Calculated properties

[LAK] YbMnIn5 [P4/mmm, no. 123] (remark: 4f moments left out): density of states within about 0.2 eV of the Fermi level = 0.392 states/eV per atom, largest spin moment on one atom = 4.007 μB
[rev-vdW-DF2] Mo2WSe6 [C2/m, no. 12]: density of states within about 0.2 eV of the Fermi level = 0.582 states/eV per atom
[DFT (r2SCAN)] VMnPd6 [P4/mmm, no. 123]: density of states within about 0.2 eV of the Fermi level = 0.761 states/eV per atom, spin polarisation near the Fermi level = 16.95 %, largest spin moment on one atom = 4.315 μB
[WC] CaPt2GaSn [P4/nmm, no. 129]: density of states within about 0.2 eV of the Fermi level = 0.561 states/eV per atom
[DFT (r2SCAN)] VHfCN [R3m, no. 160], under uniaxial strain of +1.5% in the [1-100] direction: density of states within about 0.2 eV of the Fermi level = 0.453 states/eV per atom, mean Fermi velocity = 3.985 10⁵ m/s, energy relative to the unstrained cell = 3.265 meV/atom, uniaxial stress, positive in tension = 6.674 GPa
[DFT (r2SCAN)] WMo3 [P2/m], -0.75% uniaxial strain along [001]: density of states within about 0.2 eV of the Fermi level = 0.528 states/eV per atom, mean Fermi velocity = 7.579 10⁵ m/s, energy relative to the unstrained cell = 1.053 meV/atom, uniaxial stress, positive in tension = -2.733 GPa
[DFT (LDA)] CuSnSb2 [I-42d, no. 122], biaxial ε∥ = -1.5%, (001) plane: density of states within about 0.2 eV of the Fermi level = 0.516 states/eV per atom
[DFT (r2SCAN)] TiIrCoCu [F-43m, no. 216], in the TiIrCoAl lattice: density of states within about 0.2 eV of the Fermi level = 0.924 states/eV per atom, mean Fermi velocity = 2.223 10⁵ m/s, spin polarisation near the Fermi level = -75.60 %, shear modulus (Hill average) = 45.34 GPa, Young's modulus (Hill average) = 125.3 GPa, elastic constant C11 = 192.8 GPa
[vdW-DF-C09] Ti4WC2N3 [R3m, no. 160]: density of states within about 0.2 eV of the Fermi level = 0.401 states/eV per atom
[hybrid DFT (HSE06)] Ce3Ni2B2N3 [I4/mmm, no. 139]: density of states within about 0.2 eV of the Fermi level = 0.542 states/eV per atom
[GFN1-xTB (tight binding)] Ge6Si3C [R3m]: density of states within about 0.2 eV of the Fermi level = 0.106 states/eV per atom
[DFT (PBEsol)] FePt6Pd [Pmm2, no. 25]: density of states within about 0.2 eV of the Fermi level = 1.262 states/eV per atom, spin polarisation near the Fermi level = -13.01 %, largest spin moment on one atom = 3.235 μB